First-principles data

| Formula | Case | Functional | Remark | Result |
|---|---|---|---|---|
| amorphous In-Ga-Zn oxide (In:Ga:Zn = 3:1:1) | O atom (neighbours In at 2.10 Å (which has 5 O), In at 2.12 Å (6 O), In at 2.12 Å (5 O); 2.23 Å from the defect) at an O vacancy (charge +2; the missing O was bonded to 3 In; nearest metals In at 2.2 Å, In at 2.2 Å, In at 2.7 Å, In at 3.4 Å and In at 3.6 Å), 1 eV broadening, energy scale calibrated to ZnO's measured peak | LAK with a full core hole on r2SCAN geometries | such values missed their lab check; a learned potential made the glass; includes a lasting rearrangement of the glass | O K-edge XANES onset energy at σ = 0.25 Mb 531.36 eV; O K-edge absorption centroid position in the 528–548 eV window 538.01 eV; location of the 1st of 2 maxima in the O K-edge absorption cross-section 532.7 eV; energy position of oxygen K-edge XANES peak 2 of 2 539.7 eV |
| amorphous In-Ga-Zn oxide (In:Ga:Zn = 3:1:2) | O atom (neighbours In at 2.06 Å (which has 4 O), In at 2.07 Å (5 O), In at 2.17 Å (5 O); 2.08 Å from the defect) at an O vacancy (charge +2; the missing O was bonded to 2 In and 1 Ga; nearest metals In at 2.3 Å, In at 2.4 Å, Ga at 2.6 Å, Zn at 3.4 Å and Ga at 3.5 Å), 1 eV broadening, energy scale calibrated to ZnO's measured peak | r2SCAN with a full core hole | such values missed their lab check; a learned potential made the glass | O K-edge XANES onset energy at σ = 0.25 Mb 530.54 eV; O K-edge absorption centroid position in the 528–548 eV window 538.35 eV; location of the 1st of 3 maxima in the O K-edge absorption cross-section 533.4 eV; energy position of oxygen K-edge XANES peak 2 of 3 536.2 eV; O K-edge XANES peak position (peak 3 of 3) 539.7 eV |
| amorphous ternary oxide containing indium and zinc in a mole ratio of 1 to 3 | O atom (neighbours Zn at 1.88 Å (which has 4 O), Zn at 2.07 Å (5 O), Zn at 2.14 Å (4 O), In at 2.22 Å (5 O)), non-defective cell, melt-quench realization 1, spectrum broadened by 1 eV, photon energies calibrated using the experimental ZnO peak | r2SCAN with a full core hole | such values missed their lab check; a learned potential made the glass | O K-edge XANES onset energy at σ = 0.25 Mb 531.30 eV; O K-edge absorption centroid position in the 528–548 eV window 538.39 eV; location of the 1st of 2 maxima in the O K-edge absorption cross-section 533.5 eV; energy position of oxygen K-edge XANES peak 2 of 2 541.0 eV |
| amorphous InGaZnO4 with a low mass density of 5.24 g cm⁻³ | O atom (neighbours Ga at 1.89 Å (which has 4 O), Ga at 2.00 Å (3 O), In at 2.16 Å (5 O); 2.86 Å from the defect) at an O vacancy (charge 0; the missing O was bonded to 1 Ga and 2 Zn; nearest metals Ga at 1.4 Å, Zn at 1.6 Å, Zn at 2.4 Å, Zn at 3.2 Å and In at 3.5 Å), smeared by 1 eV, energy axis anchored to the peak position measured for ZnO | r2SCAN with a full core hole | such values missed their lab check; a learned potential made the glass | O K-edge XANES onset energy at σ = 0.25 Mb 531.78 eV; O K-edge absorption centroid position in the 528–548 eV window 538.11 eV; location of the 1st of 3 maxima in the O K-edge absorption cross-section 533.4 eV; energy position of oxygen K-edge XANES peak 2 of 3 536.3 eV; O K-edge XANES peak position (peak 3 of 3) 538.8 eV |
| amorphous ternary oxide containing indium and gallium in a mole ratio of 3 to 1 | O atom (neighbours In at 2.11 Å (which has 5 O), In at 2.11 Å (6 O), In at 2.22 Å (6 O)), non-defective cell, melt-quench realization 4, spectrum broadened by 1 eV, photon energies calibrated using the experimental ZnO peak | r2SCAN with a full core hole | such values missed their lab check; a learned potential made the glass | O K-edge XANES onset energy at σ = 0.25 Mb 531.28 eV; O K-edge absorption centroid position in the 528–548 eV window 537.70 eV; location of the 1st of 2 maxima in the O K-edge absorption cross-section 533.3 eV; energy position of oxygen K-edge XANES peak 2 of 2 538.8 eV |
| amorphous phase of In-Ga-Zn-O with 1:1:2 cation stoichiometry | O atom (neighbours Ga at 1.86 Å (which has 4 O), Zn at 1.91 Å (4 O), In at 2.13 Å (3 O); 3.41 Å from the defect) at an O vacancy (charge 0; the missing O was bonded to 1 In, 1 Ga and 2 Zn; nearest metals In at 1.5 Å, Zn at 2.2 Å, Zn at 2.3 Å, Ga at 2.7 Å and Zn at 3.5 Å), smeared by 1 eV, energy axis anchored to the peak position measured for ZnO | LAK with a full core hole on r2SCAN geometries | such values missed their lab check; a learned potential made the glass | O K-edge XANES onset energy at σ = 0.25 Mb 531.99 eV; O K-edge absorption centroid position in the 528–548 eV window 538.46 eV; location of the 1st of 5 maxima in the O K-edge absorption cross-section 534.6 eV; energy position of oxygen K-edge XANES peak 2 of 5 535.8 eV; O K-edge XANES peak position (peak 3 of 5) 537.1 eV; O K-edge NEXAFS peak position (4th of 5) 542.3 eV |
| amorphous phase of In-Ga-Zn-O with 5:1:3 cation stoichiometry | O atom (neighbours Zn at 1.97 Å (which has 4 O), In at 2.13 Å (5 O), In at 2.22 Å (4 O), In at 2.35 Å (6 O); 2.66 Å from the defect) at an O vacancy (charge 0; the missing O was bonded to 3 In and 1 Ga; nearest metals In at 2.0 Å, In at 2.1 Å, In at 2.3 Å, Ga at 2.6 Å and In at 3.5 Å), smeared by 1 eV, energy axis anchored to the peak position measured for ZnO | r2SCAN with a full core hole | such values missed their lab check; a learned potential made the glass; it may ionize in a larger cell | O K-edge XANES onset energy at σ = 0.25 Mb 531.10 eV; O K-edge absorption centroid position in the 528–548 eV window 538.16 eV; location of the 1st of 2 maxima in the O K-edge absorption cross-section 533.8 eV; energy position of oxygen K-edge XANES peak 2 of 2 535.5 eV |
| amorphous phase of In-Ga-Zn-O with 1:3:2 cation stoichiometry | O atom (neighbours Ga at 1.82 Å (which has 4 O), Ga at 1.87 Å (5 O), Zn at 2.01 Å (5 O); 3.31 Å from the defect) at an O vacancy (charge +2; the missing O was bonded to 1 In, 1 Ga and 1 Zn; nearest metals In at 2.4 Å, Zn at 2.4 Å, Ga at 3.2 Å, Ga at 3.3 Å and In at 3.4 Å), smeared by 1 eV, energy axis anchored to the peak position measured for ZnO | r2SCAN with half a core hole | such values missed their lab check; a learned potential made the glass; includes a lasting rearrangement of the glass | O K-edge XANES onset energy at σ = 0.25 Mb 532.55 eV; O K-edge absorption centroid position in the 528–548 eV window 539.35 eV; location of the 1st of 3 maxima in the O K-edge absorption cross-section 534.2 eV; energy position of oxygen K-edge XANES peak 2 of 3 537.1 eV; O K-edge XANES peak position (peak 3 of 3) 540.5 eV |
| amorphous-phase Ga2O3 | O atom (neighbours Ga at 1.83 Å (which has 4 O), Ga at 1.87 Å (5 O), Ga at 2.19 Å (5 O)), non-defective cell, melt-quench realization 3, spectrum broadened by 1 eV, photon energies calibrated using the experimental ZnO peak | LAK with a full core hole on r2SCAN geometries | such values missed their lab check; a learned potential made the glass | O K-edge XANES onset energy at σ = 0.25 Mb 532.03 eV; O K-edge absorption centroid position in the 528–548 eV window 538.87 eV; location of the 1st of 5 maxima in the O K-edge absorption cross-section 534.8 eV; energy position of oxygen K-edge XANES peak 2 of 5 540.3 eV; O K-edge XANES peak position (peak 3 of 5) 542.6 eV; O K-edge NEXAFS peak position (4th of 5) 545.3 eV |
| amorphous ternary oxide containing indium and zinc in a mole ratio of 1 to 1 | O atom (neighbours Zn at 1.98 Å (which has 4 O), Zn at 2.00 Å (4 O), In at 2.14 Å (6 O), Zn at 2.16 Å (4 O)), non-defective cell, melt-quench realization 3, spectrum broadened by 1 eV, photon energies calibrated using the experimental ZnO peak | r2SCAN with half a core hole | such values missed their lab check; a learned potential made the glass | O K-edge XANES onset energy at σ = 0.25 Mb 531.50 eV; O K-edge absorption centroid position in the 528–548 eV window 538.50 eV; location of the 1st of 3 maxima in the O K-edge absorption cross-section 533.7 eV; energy position of oxygen K-edge XANES peak 2 of 3 535.4 eV; O K-edge XANES peak position (peak 3 of 3) 539.2 eV |
| amorphous In-Ga-Zn oxide (In:Ga:Zn = 2:1:1) | O atom (of a hydroxyl; neighbours In at 2.22 Å (which has 5 O), In at 2.30 Å (6 O), In at 2.45 Å (6 O); H at 0.986 Å; 0.99 Å from the defect) at interstitial H (charge +1; as a hydroxyl; nearest metals In at 2.6 Å, Ga at 2.6 Å, In at 2.6 Å, Ga at 2.6 Å and In at 2.9 Å), 1 eV broadening, energy scale calibrated to ZnO's measured peak | r2SCAN with half a core hole | such values missed their lab check; a learned potential made the glass; includes a lasting rearrangement of the glass | O K-edge XANES onset energy at σ = 0.25 Mb 533.10 eV; O K-edge absorption centroid position in the 528–548 eV window 539.51 eV; location of the 1st of 2 maxima in the O K-edge absorption cross-section 534.9 eV; energy position of oxygen K-edge XANES peak 2 of 2 539.6 eV |
| amorphous phase of In-Ga-Zn-O with 2:2:1 cation stoichiometry | O atom (of a hydroxyl; neighbours Ga at 1.83 Å (which has 4 O), In at 2.16 Å (6 O); H at 1.004 Å; 1.0 Å from the defect) at interstitial H (charge +1; as a hydroxyl; nearest metals Ga at 2.3 Å, Ga at 2.5 Å, Ga at 2.6 Å, In at 2.7 Å and In at 3.5 Å), smeared by 1 eV, energy axis anchored to the peak position measured for ZnO | r2SCAN with half a core hole | such values missed their lab check; a learned potential made the glass; includes a lasting rearrangement of the glass | O K-edge XANES onset energy at σ = 0.25 Mb 533.64 eV; O K-edge absorption centroid position in the 528–548 eV window 540.27 eV; location of the 1st of 4 maxima in the O K-edge absorption cross-section 535.9 eV; energy position of oxygen K-edge XANES peak 2 of 4 538.5 eV; O K-edge XANES peak position (peak 3 of 4) 541.1 eV; O K-edge NEXAFS peak position (4th of 4) 544.7 eV |
| amorphous phase of In-Ga-Zn-O with 10:1:1 cation stoichiometry | O atom (neighbours Zn at 1.98 Å (which has 5 O), In at 2.19 Å (5 O), In at 2.24 Å (6 O), In at 2.37 Å (6 O); 2.38 Å from the defect) at an O vacancy (charge +2; the missing O was bonded to 2 In and 1 Zn; nearest metals In at 2.1 Å, Zn at 2.2 Å, In at 2.6 Å, In at 3.3 Å and In at 3.4 Å), smeared by 1 eV, energy axis anchored to the peak position measured for ZnO | r2SCAN with half a core hole | such values missed their lab check; a learned potential made the glass | O K-edge XANES onset energy at σ = 0.25 Mb 530.86 eV; O K-edge absorption centroid position in the 528–548 eV window 538.09 eV; location of the 1st of 2 maxima in the O K-edge absorption cross-section 533.7 eV; energy position of oxygen K-edge XANES peak 2 of 2 537.2 eV |
| amorphous phase of In-Ga-Zn-O with 5:1:6 cation stoichiometry | O atom (neighbours Zn at 1.90 Å (which has 4 O), In at 2.04 Å (6 O), Zn at 2.12 Å (4 O), In at 2.24 Å (6 O)), non-defective cell, melt-quench realization 4, spectrum broadened by 1 eV, photon energies calibrated using the experimental ZnO peak | r2SCAN with half a core hole | such values missed their lab check; a learned potential made the glass | O K-edge XANES onset energy at σ = 0.25 Mb 531.68 eV; O K-edge absorption centroid position in the 528–548 eV window 538.74 eV; location of the 1st of 2 maxima in the O K-edge absorption cross-section 534.0 eV; energy position of oxygen K-edge XANES peak 2 of 2 538.4 eV |
| amorphous phase of In-Ga-Zn-O with 1:2:1 cation stoichiometry | O atom (neighbours Zn at 1.87 Å (which has 3 O), Ga at 1.88 Å (5 O), Zn at 2.09 Å (4 O), In at 2.36 Å (6 O); 2.41 Å from the defect) at an O vacancy (charge +2; the missing O was bonded to 1 Ga and 3 Zn; nearest metals Zn at 2.2 Å, Zn at 2.4 Å, Ga at 2.7 Å, Zn at 2.9 Å and In at 3.5 Å), smeared by 1 eV, energy axis anchored to the peak position measured for ZnO | LAK with a full core hole on r2SCAN geometries | such values missed their lab check; a learned potential made the glass | O K-edge XANES onset energy at σ = 0.25 Mb 532.21 eV; O K-edge absorption centroid position in the 528–548 eV window 538.80 eV; location of the 1st of 3 maxima in the O K-edge absorption cross-section 535.4 eV; energy position of oxygen K-edge XANES peak 2 of 3 539.5 eV; O K-edge XANES peak position (peak 3 of 3) 543.5 eV |
| amorphous In-Ga-Zn oxide (In:Ga:Zn = 1:1:4) | O atom (neighbours Zn at 1.93 Å (which has 4 O), Zn at 1.94 Å (4 O), Zn at 1.94 Å (4 O), In at 2.16 Å (6 O)), defect-free, quenched sample 2, 1 eV broadening, energy scale calibrated to ZnO's measured peak | r2SCAN with a full core hole | such values missed their lab check; a learned potential made the glass | O K-edge XANES onset energy at σ = 0.25 Mb 532.23 eV; O K-edge absorption centroid position in the 528–548 eV window 539.00 eV; location of the 1st of 4 maxima in the O K-edge absorption cross-section 534.7 eV; energy position of oxygen K-edge XANES peak 2 of 4 536.7 eV; O K-edge XANES peak position (peak 3 of 4) 538.0 eV; O K-edge NEXAFS peak position (4th of 4) 541.6 eV |
| amorphous phase of In-Ga-Zn-O with 1:3:6 cation stoichiometry | random O atom, pristine structure | r2SCAN with a full core hole | such values missed their lab check; a learned potential made the glass | average O K-edge XAS onset for the 5 atoms with 1 Ga and 3 Zn nearest neighbors (σ_abs = 0.25 Mb, 1 eV broadening, calibrated against the measured peak of ZnO) 532.56 eV; 6-site average of the K-shell photoabsorption threshold E_th of O in a coordination environment of 1 In, 1 Ga and 2 Zn (0.25 Mb crossing, 1 eV smearing, calibrated to the experimental ZnO peak position) 532.13 eV; average O K-edge XAS onset for the 3 atoms with 1 In and 3 Zn nearest neighbors (σ_abs = 0.25 Mb, 1 eV broadening, calibrated against the measured peak of ZnO) 532.01 eV; normalized first moment of the O K-edge absorption spectrum over 528–548 eV (1 eV broadening, calibrated to the measured ZnO peak, 32-site average) 538.60 eV; O K-edge NEXAFS centroid position over 528–548 eV, lowest among 32 sites, after broadening by 1 eV and aligning to the peak measured for ZnO 538.15 eV; center of gravity of the O K-edge absorption spectrum between 528 and 548 eV (broadened by 1 eV, calibrated against the measured peak of ZnO, highest of 32 sites) 538.87 eV |
| amorphous phase of In-Ga-Zn-O with 2:1:2 cation stoichiometry | O atom (neighbours Ga at 1.85 Å (which has 4 O), Ga at 1.93 Å (5 O), In at 2.23 Å (5 O); 2.57 Å from the defect) at an O vacancy (charge 0; the missing O was bonded to 1 In, 1 Ga and 1 Zn; nearest metals Zn at 1.7 Å, In at 1.8 Å, Ga at 2.4 Å, Zn at 2.9 Å and In at 3.2 Å), smeared by 1 eV, energy axis anchored to the peak position measured for ZnO | r2SCAN with a full core hole | such values missed their lab check; a learned potential made the glass | O K-edge XANES onset energy at σ = 0.25 Mb 531.96 eV; O K-edge absorption centroid position in the 528–548 eV window 538.76 eV; location of the 1st of 4 maxima in the O K-edge absorption cross-section 534.3 eV; energy position of oxygen K-edge XANES peak 2 of 4 538.4 eV; O K-edge XANES peak position (peak 3 of 4) 541.6 eV; O K-edge NEXAFS peak position (4th of 4) 543.8 eV |